According to B3LYP-D4/C-PCM, the first intermediate in the cleavage of the In–Sb bond of the InSb cluster model In(OH)₂(H₂O)-SbH₂ by H₃PO₄ in aqueous solution (3 further explicit waters, etchant at 1 mol/L, a path on which the metal first binds the new group; at this point: with the bond whole and a new group other than water on the metal) has a In-Sb distance (bond to the leaving group) of 2.770 Å.

According to B3LYP-D4/C-PCM, the intermediate that forms as HBr cleaves the In–Sb bond of an aqueous In(OH)₂(H₂O)-SbH₂ cluster representing InSb (3 further explicit waters, etchant at 1 mol/L, its parts already together, direct path with no adduct; at this point: with the bond whole and no new group other than water on the metal) has a In-Sb distance (bond to the leaving group) of 2.825 Å.

According to B3LYP-D4/C-PCM, the second transition state in the aqueous oxidation of the In-Sb bond of InCl2(H2O)-SbH2 (a cluster model of InSb) by H2O2 (3 further explicit waters, etchant at 1 mol/L, multistep oxidation; at this point: 2 H transfers) has a In-Sb distance (bond to the leaving group) of 2.834 Å and a magnitude of the imaginary frequency of 926 cm-1.

According to B3LYP-D4/C-PCM, TS2 for cleavage of the In–Sb bond of the InSb model cluster InCl₂(H₂O)-SbH₂ by HCl in water (3 further explicit waters, etchant at 1 mol/L, its parts already together, a path on which the metal first binds the new group; at this point: 2 H transfers) has a In-Sb distance (bond to the leaving group) of 2.769 Å and a magnitude of the imaginary frequency of 731 cm-1.